Simulation summary

Formula; Symmetry; System; Theory; Remark; E_vac − E_CBM [eV]
GaAl3PSb3; #160; (11-20)-oriented surface, 10.6 Å film; r2SCAN+rVV10; -; 4.30
MgSnGe2O6; #146; two-dimensional crystal, 1 layer; r2SCAN+SOC; doubtful; 2.10
Cs2SrSn2S4; #12; (1 1 0)-oriented surface, 7.9 Å film; HSE06 hybrid DFT; -; 2.11
TlSbTeO6; #149; (11-20)-oriented surface, 5.3 Å film; r2SCAN meta-GGA; -; 4.15
Mg2Sn2GeO8; #12; (1 0 0)-oriented surface, 10.0 Å film; DFT-LDA; -; 3.98
NiTa2S6; #12; two-dimensional crystal, 2 layers; HSE12s; doubtful; 5.66
CsMoO3; #11; (1 1 0)-oriented surface, 8.0 Å film; TASK; -; 1.79
CsAsF4; #5; (1 0 0)-oriented surface, 7.6 Å film; HSEsol+SOC; -; 1.51
Cs2NaMnH6; P-3m1; (11-20) surface, 6.2 Å film; r2SCAN meta-GGA; -; 1.04
RbGaP; #12; (0 1 0)-oriented surface, 9.9 Å film; N12-SX; -; 1.30
BaBePH; #156; (11-20)-oriented surface, 6.0 Å film; rVV10+SOC; -; 2.69
cotunnite (PbCl2); -; (1 1 0)-oriented surface, 3.6 Å film; mTASK; -; 1.70
Ti2Se3; #11; (0 1 0)-oriented surface, 7.0 Å film; r2SCAN+D3(BJ); -; 4.82
Ga3Al2P2Sb3; Cm; (010) surface, 6.2 Å film; N12-SX; -; 4.56
Bi2O3; #60; (0 1 0)-oriented surface, 5.2 Å film; GGA-PBEsol; -; 2.19
K2TlBr3; #71; (0 0 1)-oriented surface, 7.0 Å film; HSE06 hybrid DFT; -; 1.27
PbSnSe2; #129; (1 0 1)-oriented surface, 8.0 Å film; mBEEF; -; 3.59
pseudobrookite-type Sc2TiO5; -; (0 1 0)-oriented surface, 10.2 Å film; GGA-PBEsol; -; 3.65
BaCuSbSe3; #11; (0 1 0)-oriented surface, 6.2 Å film; r2SCAN meta-GGA; -; 3.39
SrO2; Cmcm; (100) surface, 10.3 Å film; r2SCAN meta-GGA; -; 1.27
AuInTe2; Pccm; sheet, 1 layer; r2SCAN+rVV10; -; 3.84
BaTlAs; #156; (11-20)-oriented surface, 9.2 Å film; r2SCAN meta-GGA; -; 2.59
RaSr2F6; #139; (1 0 0)-oriented surface, 6.3 Å film; r2SCAN+rVV10; -; 0.65
WO2Cl2; #9; two-dimensional crystal, 1 layer; DFT-LDA; -; 5.90